DFT results

| Compound | Symmetry | Method | D(E) averaged from about 0.4 eV below to about 0.4 eV above EF [states/eV per atom] |
|---|---|---|---|
| Zr2TiNi2Si3 | Cmc2_1 | hybrid DFT (HSE06) | 0.367 |